First-principles data

Within RPBE ΔSCF on r2SCAN+rVV10 geometries, a surface Ti atom (bonded to 5 N, and to N of the adsorbate; level with the adsorbate-free surface's top heavy atom; one of 2 alike) beside intact adsorbed Hf(NMe2)4 on pristine TiN(100) (coverage 0.86 × 10¹⁴ cm⁻²) (remark: its lab check passed, but had no case like this) is found to have a Ti 2p3/2 core-level shift with respect to the substrate line of 0.14 eV. Within transition-state theory on optB88-vdW//r2SCAN+rVV10, (cyclopentadienyl)tris(dimethylamido)hafnium adsorbed on a full inhibitor layer of pivalic acid (bound by tBuCOOH + OH* → C5H9O2* + H2O; 3.3 per nm²), less one molecule per cell, on a-HfO2 with a surface OH coverage of 6.7 per nm² (A = 1.19 nm² per cell) (remark: not checked against measurements; one patch of a glass that a learned potential made; with estimated vibrations) is found to have a molecular desorption activation energy from the local Arrhenius slope at 250 °C of 1.29 eV, a lg(k_des/s⁻¹), molecular desorption, T = 150 °C of 3.7, a lg(k_des/s⁻¹), molecular desorption, T = 250 °C of 6.6 and a lg(k_des/s⁻¹), molecular desorption, T = 350 °C of 8.6. gaseous SbO(OH) (name: hydroxooxoantimony) was studied in ωB97M-V//ωB97X-D3(BJ) (remark: not checked against measurements), where its ionization energy without geometry relaxation equals 10.05 eV, its IP_ad equals 9.69 eV, its vertical electron affinity (VEA) equals 1.12 eV, its electron affinity E(optimized neutral) − E(optimized anion) equals 1.34 eV and its anion vertical electron detachment energy (VEDE) equals 1.47 eV. Pca2₁ ZrO2 with 3.12% La on cation sites and 1.56% F on anion sites (σ = 0, Zr31LaO63F SQS (one configuration), monodomain, direction 1 = longest axis, direction 3 = +P defined from the fluorite structure) was studied in r²SCAN (remark: not checked against measurements), where its elastic stiffness coefficient c44 (Voigt notation) equals 84 GPa, its elastic stiffness coefficient c55 (Voigt notation) equals 78 GPa and its elastic stiffness coefficient c66 (Voigt notation) equals 114 GPa. Within r²SCAN, the V_Al–O complex in rhodium aluminide in Pm-3m (O with 4 Al and 1 Rh neighbors, one Rh leaving its site to form the antisite Rh_Al, incl. vacancy formation, μ_O from O2(g), μ_Al from pure Al) (remark: not checked against measurements) is found to have a solution energy without ZPE correction of 2.19 eV and a solution energy E_sol including zero-point energy of 2.20 eV. gaseous SbEt2⁺ (singlet, cation of: diethylantimony) was studied in ωB97X-D3(BJ), where its Hirshfeld charge on Sb equals 0.67 e, its least positive Hirshfeld charge on one ethyl ligand equals 0.10 e and its most positive Hirshfeld charge on one ethyl ligand equals 0.23 e. Within rev-vdW-DF2, the CH3C(C)C(C)CH2* + O* → CH3C(C)C(C)CH* + OH* step on the (10-11) surface of Ru is found to have a transition-state C–H bond length for the bond being broken of 1.46 Å, a length of the forming H-O bond in the transition state of 1.26 Å, a magnitude of the imaginary frequency at the transition state in the rigid-slab approximation of 1598 1/cm, a net Bader charge of the adsorbate at the transition state of -1.96 e and a ZPE correction to the forward barrier of -0.16 eV. Within r2SCAN+rVV10, O-deficient, Cr-doped monoclinic HfO2 (P21/c), 6.25% of cation sites holding Cr and 1.56% of O sites empty for charge neutrality (relaxed lattice parameters and positions (zero stress), one Hf30Cr2O63 SQS, no configurational averaging) is found to have an effective number of nearest neighbors of Cr of 5.3, an average length of bonds to Cr of 1.997 Å, an effective number of nearest neighbors of Hf of 6.6, an average length of bonds to Hf of 2.120 Å, an effective number of nearest neighbors of O of 3.4 and an average length of bonds to O of 2.115 Å. Within r²SCAN, an O atom (bonded to 2 In, 1 Ga and 1 Zn; 2.95 Å from the defect) at an O vacancy holding one H (charge +1; as H on metal; the missing O was bonded to 2 In and 1 Ga; nearest metals Ga at 1.9 Å, In at 2.1 Å, In at 2.5 Å, Ga at 3.3 Å and In at 3.7 Å) in amorphous InGaZnO4 of low density (4.75 g/cm³) (remark: such values missed their lab check; a learned potential made the glass) is found to have a ¹⁷O NMR quadrupolar coupling parameter C_Q of 2.17 MHz and an EFG tensor asymmetry of 0.52. HfO2 with molybdenum on 6.25% of its cation sites and charge-compensating vacancies on 3.12% of its cation sites, in the polar orthorhombic Pca2_1 phase (stress-free, one Hf29Mo2O64 SQS, homogeneous ferroelectric reversal, oxygen shifting across the cation planes via the Pbcm phase) was studied in r²SCAN (remark: not checked against measurements), where its polarization switching barrier equals 166.5 meV per formula unit, its reaction energy of polarization switching, E_final − E_initial, without dopant rearrangement equals 4.1 meV per formula unit and its spontaneous polarization Ps (half the switched charge along c) equals 70.7 μC cm⁻². An O atom (bonded to 2 In, 1 Ga and 1 Zn; 3.64 Å from the defect) at interstitial H (charge +1; as a hydroxyl; nearest metals Ga at 2.4 Å, Ga at 2.5 Å, Ga at 2.8 Å, Ga at 2.8 Å and In at 3.2 Å) in a-In–Ga–Zn–O with cation ratio In:Ga:Zn = 2:3:1 was studied in r²SCAN (remark: such values missed their lab check; a learned potential made the glass), where its ¹⁷O NMR quadrupolar coupling parameter C_Q equals 3.21 MHz and its EFG tensor asymmetry equals 0.44. Within optB88-vdW//rev-vdW-DF2, the elementary step *WOCl4 + *BH2 → *WOCl3 + *BH2Cl on the W(110) surface (remark: this method puts whole depositions too far uphill) is found to have a ΔE of reaction with adsorbates at infinite separation of -0.43 eV. Within transition-state theory on optB88-vdW//r2SCAN+rVV10 (no better than guessing on published processes), the initial uptake of MoO2Br2 after the inhibitor bis(dimethylamino)dimethylsilane (100 Pa; a full layer wherever it stays) on bare Mo(110) as against amorphous SiO2 with 4.1 × 10¹⁴ OH/cm² (at 10 Pa precursor) (remark: r2SCAN+rVV10 missed its lab check on sticking probabilities; first steps on ideal surfaces, not a film's selectivity; one patch of a glass that a learned potential made; the slab has a lower form; this approach missed its lab check on selectivity; uptake on Mo(110) is rough) is found to have a log10[uptake rate on Mo(110) / uptake rate on SiO2] at 250 °C of 4.8. The reaction Si-O + H2 → Si-H + H-O of one molecule with one Si-O bond in hydrogen-free a-SiOC containing 9 at.% carbon (Si42C10O64 cell) (scissile bond 1.68 Å, one site picked for low product energy, Si reaction center bound to 3 O and 1 C, departing O bound to 2 Si at 125° from the scissile bond) was studied in PBE0-D3(BJ) on r2SCAN+rVV10 geometries (remark: not checked against measurements; the glass is a bond-switching model), where its energy of the pre-reaction complex relative to the gas-phase molecule and the bare glass equals -0.15 eV. A C atom (in C2F3O2; bonded to 2 O and C) of the adsorbed product of the step OH* + CF3COOH → O2CCF3* + H2O on hydroxylated α-Al2O3(0001) (15.3 bridging OH/nm²) (coverage 0.73 × 10¹⁴ cm⁻²) was studied in r2SCAN on r2SCAN+rVV10 geometries (remark: the product may have lower forms), where its ground-state Bader charge of C equals 1.79 e. Ge on Hf's site in 1T-HfS2 in P-3m1 was studied in r2SCAN+rVV10, where its germanium Bader net charge at a total defect charge of +2 equals 1.42 e, its germanium Bader net charge at a total defect charge of 0 equals 1.44 e, its germanium Bader net charge at a total defect charge of -1 equals 1.23 e and its germanium Bader net charge at a total defect charge of -2 equals 1.00 e. Within PBEsol, RP-structured Ca4Sn3O10 (no external stress) (remark: not checked against measurements; the Ruddlesden-Popper cell can't hold tilts that may lower it) is found to have an energy relative to 3 perovskite CaSnO3 + 1 rock-salt CaO of 120.1 meV per formula unit. Within r2SCAN+rVV10, one Cu adatom on 2% biaxially tensile-strained free-standing monolayer 1H-MoS2 with two S vacancies, one on each face, as near as they can be (relaxed adsorption geometry) is found to have a Bader charge on the Cu atom of 0.10 e, a Cu magnetic moment (Hirshfeld) of 0.06 Bohr magnetons, a total spin magnetic moment of 1 Bohr magnetons and a nearest-neighbour Cu–Mo distance of 2.58 Å. Within PBE0-D3(BJ)/SMD//B3LYP-D4, the aqueous oxidation of the Si-H bond of Si(NH2)3-H (a cluster model of hydrogen-rich nitride or polysilazane) by peracetic acid (stepwise oxidative pathway, 1 M etchant, 3 added explicit waters) (remark: this method missed its lab check) is found to have a ΔG of the reactant complex vs. separated reactants (25 °C) of 4.5 kJ/mol, a ΔG(INT) vs. separated reactants (adduct, 25 °C) of -25.8 kJ/mol, a relative Gibbs energy of TS2 at 25 °C (forming H–O, breaking Si–H and O–O, separated reactants = 0) of 10.9 kJ/mol and a ΔG of the product complex vs. separated reactants (25 °C) of -516.1 kJ/mol. Within CCSD(T)//ωB97X-D3(BJ), the gas-phase dissociative electron attachment e⁻ + ZnEt(NMe2) → Zn(NMe2)⁻ + C2H5 (remark: not checked against measurements) is found to have a 0 K thermochemical limit for the reaction of 1.69 eV. An O atom (bonded to 1 In, 1 Ga and 1 Zn; 3.21 Å from the defect) at interstitial H (charge -1; as H on metal; nearest metals In at 1.8 Å, In at 1.9 Å, Zn at 2.2 Å, Zn at 2.9 Å and Zn at 3.2 Å) in a-In–Ga–Zn–O with cation ratio In:Ga:Zn = 1:1:2 was studied in r²SCAN (remark: not checked against measurements; a learned potential made the glass; usually not the lowest form at this charge; includes a lasting rearrangement of the glass; without the cell's charged background, about 0.2 eV higher per unit of positive charge; with the core hole its sign may differ), where its O 1s binding energy shift without final-state effects, relative to the O average in the defect-free film equals -0.30 eV and its initial-state O 1s core-level binding energy shift relative to the same atom in the defect-free structure equals -0.11 eV. A neutral vacant C site in tungsten carbide in P-6m2 was studied in r²SCAN (remark: not checked against measurements), where its formation energy referenced to diamond equals 2.64 eV. an m-ZrO2 (100) slab in vacuum (P21/c, 6 cation layers) (1 HCl adsorbed on each surface per 28 Å² cell) was studied in r2SCAN+rVV10 (remark: the same calculation in HSE06 missed its lab check; sensitive to the arrangement of H; the k-mesh can miss a band edge), where its ionization energy from the bulk VBM averaged over both surfaces equals 8.69 eV. Within rev-vdW-DF2, the sublimation 2 ZnCl2(s) → Zn2Cl4(g) (layered structure, space group P42/nmc, 2 formula units per primitive cell) (remark: this method missed its lab check on differences between like compounds) is found to have a ZPE(gas) − ZPE(crystal) of -3.6 kJ/mol. An O atom (bonded to 3 In and 1 Zn; 3.29 Å from the defect) at an O vacancy (charge 0; the missing O was bonded to 2 In and 2 Zn; nearest metals In at 1.8 Å, Zn at 2.0 Å, Zn at 2.1 Å, In at 2.4 Å and Zn at 3.2 Å) in a-In–Ga–Zn–O with cation ratio In:Ga:Zn = 3:1:1 was studied in r²SCAN (remark: not checked against measurements; a learned potential made the glass; with the core hole its sign may differ), where its O 1s binding energy shift without final-state effects, relative to the O average in the defect-free film equals -0.17 eV and its initial-state O 1s core-level binding energy shift relative to the same atom in the defect-free structure equals 0.03 eV. Within r2SCAN-D4//ωB97X-D3(BJ), the gas-phase dissociative ionization e⁻ + Ti(NHMe)(OMe)3 → Ti(NHMe)(OMe)2⁺ + OCH3 + 2 e⁻ (remark: not checked against measurements) is found to have a 0 K thermochemical limit for the reaction of 10.21 eV. the gas-phase reaction Hacac → CH3C(O)CHC(CH2)OH + H (Hacac: acetylacetone (enol)) was studied in r2SCAN+rVV10//PBE0-D3(BJ) (remark: not checked against measurements), where its reaction enthalpy ΔrH at T = 298 K equals 362.9 kJ/mol. Within r²SCAN, an O atom (bonded to 4 In at 2.15 to 2.42 Å) in a-In–Ga–Zn–O with cation ratio In:Ga:Zn = 10:1:1 (quenched structure 1, no defects) (remark: such values missed their lab check; a learned potential made the glass) is found to have a ¹⁷O NMR quadrupolar coupling parameter C_Q of -3.41 MHz and an EFG tensor asymmetry of 0.82. Within HSE06, the In interstitial embedded within the layer of free-standing monolayer InSe (remark: the same atoms are lower as another defect; such values missed their lab check) is found to have a trap level Et − Ev (0/+1) of 1.53 eV, a trap depth Ec − Et (0/+1) of 0.74 eV, a (+1/0) charge transition level relative to the vacuum level of -4.90 eV, a trap level Et − Ev (−1/0) of 2.01 eV, a trap depth Ec − Et (−1/0) of 0.26 eV and a (0/-1) charge transition level relative to the vacuum level of -4.43 eV. the elementary step cyclo[C(CHCH2)CHCHCHCH]* ⟶ cyclo[C(CCH2)CHCHCHCH]* + H* on the Ru/Si-terminated (110) facet of RuSi in the CsCl structure was studied in r2SCAN+rVV10//rev-vdW-DF2 (remark: not checked against measurements), where its ΔE of reaction with adsorbates at infinite separation equals 0.32 eV. Within r²SCAN, Fe substituting for Ga in monoclinic gallium(III) oxide (6-fold O-coordinated Ga site, mean distance 2.00 Å, total magnetic moment 5 μB for q = 0 and 4 μB for q = -1) (remark: one charge would lose its carrier to a band; this level is far from its measurements; from an extrapolated curve; such barriers missed their lab check, and real ones can be far lower) is found to have a Marcus activation energy for electron capture by the defect in charge state 0 of 0.25 eV. Within rev-vdW-DF2//r2SCAN+rVV10, the reaction Zn* + 2 HCl(g) + CH3CN(g) → Zn vacancy holding 2 H + ZnCl2(CH3CN)(g) at a top Zn atom (originally bonded to 3 O) on bare wurtzite ZnO(10-10) (1.34 nm² cell) (remark: not checked against measurements) is found to have an overall ΔE per removed atom of -1.77 eV.